[rev-vdW-DF2] As in place of one Ru atom 1.3 Å below the Al-terminated RuAl(100) surface (remark: this method missed its lab check on pure metals; metastable, as the impurity lies over 1 eV lower away from the site): substitution energy E_sub with AsH₃ gas minus 3/2 H₂ as the As reservoir and solid Ru as the Ru reservoir = 1.07 eV, segregation energy relative to the equivalent site 4.3 Å below the surface (negative if this site is favored) = 0.73 eV
[BEEF-vdW on rescaled rev-vdW-DF2 geometries] In_Si defect in the first atomic layer of Si-terminated t-MoSi₂(112) (remark: the same calculation in rev-vdW-DF2 missed its lab check on pure metals): substitution energy E_sub with InH₃ gas minus 3/2 H₂ as the In reservoir and solid Si as the Si reservoir = -2.14 eV, segregation energy relative to the equivalent site 4.4 Å below the surface (negative if this site is favored) = -2.52 eV
[rev-vdW-DF2] Ru in place of one Sc atom 2.6 Å below the Al/Sc-terminated Al3Sc(111) surface (remark: this method missed its lab check on pure metals): E_sub (Ru replacing Sc, solid Ru and Sc as references) = 0.91 eV, segregation energy relative to the equivalent site 4.9 Å below the surface (negative if this site is favored) = -0.71 eV
[r2SCAN+rVV10 on rescaled rev-vdW-DF2 geometries] one Ti atom filling a single Co vacancy 3.8 Å beneath the Si-terminated (111) facet of CoSi₂ (remark: the same calculation in rev-vdW-DF2 missed its lab check on pure metals; the thin clean slab is slightly more stable with its upper planes slid; metastable, as the impurity lies lower away from the site): Ti_Co defect formation energy (μ_Ti from solid Ti, μ_Co from ferromagnetic bulk Co) = 1.51 eV
[r2SCAN+rVV10 on rescaled rev-vdW-DF2 geometries] Mg in place of one Co atom 3.0 Å below the Co/Si-terminated CoSi(100) surface (remark: the same calculation in rev-vdW-DF2 missed its lab check on pure metals; the slab may have a lower magnetic state; the clean slab may be magnetic): Mg_Co defect formation energy (μ_Mg from solid Mg, μ_Co from ferromagnetic bulk Co) = 1.83 eV
[BEEF-vdW on rescaled rev-vdW-DF2 geometries] Mg in place of one Al atom 1.1 Å below the Al-terminated Al3Ti(110) surface (remark: the same calculation in rev-vdW-DF2 missed its lab check on pure metals): E_sub (Mg replacing Al, solid Mg and Al as references) = 0.93 eV, segregation energy relative to the equivalent site 4.0 Å below the surface (negative if this site is favored) = -0.12 eV
[RPBE on rescaled rev-vdW-DF2 geometries] substitutional Si impurity at a lattice site 4.6 Å beneath the (100) surface of Mo (remark: the same calculation in rev-vdW-DF2 missed its lab check on pure metals): E_sub (Si replacing Mo, solid Si and Mo as references) = -0.07 eV
[rev-vdW-DF2] substitutional Ni impurity at a lattice site 2.1 Å beneath the (111) surface of Cu (remark: this method missed its lab check on pure metals): Ni-for-Cu replacement energy (reference states: ferromagnetic solid for Ni, elemental solid for Cu) = -0.01 eV, segregation energy relative to the equivalent site 4.1 Å below the surface (negative if this site is favored) = 0.06 eV
[rev-vdW-DF2] I in place of one Ru atom 4.6 Å below the Ru(10-10) surface (remark: this method missed its lab check on pure metals): incorporation energy of I in place of Ru (I supplied by gaseous HI minus ½ H₂, displaced atom going to crystalline Ru) = 3.64 eV
[RPBE on r2SCAN geometries] Al_Ta in a-Ta₄N, averaged over sites (remark: not checked against measurements; a learned potential made the glass): site-substitution energy against elemental bulk Al and Ta = 0.13 eV
[rev-vdW-DF2] Ge-substituted Rh(110) (one host atom replaced in the top layer) (remark: this method missed its lab check on pure metals): E_sub (Ge replacing Rh, solid Ge and Rh as references) = -2.10 eV, segregation energy relative to the equivalent site 5.2 Å below the surface (negative if this site is favored) = -1.38 eV
[r2SCAN+rVV10 on rescaled rev-vdW-DF2 geometries] one Cu atom filling a single Ir vacancy 0.6 Å beneath the Si-terminated (011) facet of IrSi, lattice constants ordered b < a < c (remark: the same calculation in rev-vdW-DF2 missed its lab check on pure metals): E_sub (Cu replacing Ir, solid Cu and Ir as references) = 0.71 eV, segregation energy relative to the equivalent site 3.5 Å below the surface (negative if this site is favored) = -0.07 eV
[BEEF-vdW on rescaled rev-vdW-DF2 geometries] Sn-substituted Ir(111) (one host atom replaced in the top layer) (remark: the same calculation in rev-vdW-DF2 missed its lab check on pure metals): E_sub (Sn replacing Ir, solid α-Sn and solid Ir references) = -1.32 eV, segregation energy relative to the equivalent site 4.4 Å below the surface (negative if this site is favored) = -2.02 eV
[RPBE on r2SCAN geometries] W_Ru in a-Ru₅₀Ta₅₀, averaged over sites (remark: not checked against measurements; a learned potential made the glass; only 2 sites gave a value): site-substitution energy against elemental bulk W and Ru = 0.75 eV
[BEEF-vdW on rescaled rev-vdW-DF2 geometries] Pt in place of one Ni atom 4.4 Å below the Ni-terminated δ-Ni2Si(100) surface, axes b < a < c (remark: the same calculation in rev-vdW-DF2 missed its lab check on pure metals; the clean slab may be magnetic): Pt_Ni defect formation energy (μ_Pt from solid Pt, μ_Ni from ferromagnetic bulk Ni) = 0.03 eV
[rev-vdW-DF2] substitutional Sn impurity at a lattice site 1.9 Å beneath the (100) surface of Pd (remark: this method missed its lab check on pure metals): E_sub (Sn replacing Pd, solid α-Sn and solid Pd references) = -2.33 eV, segregation energy relative to the equivalent site 3.9 Å below the surface (negative if this site is favored) = -0.10 eV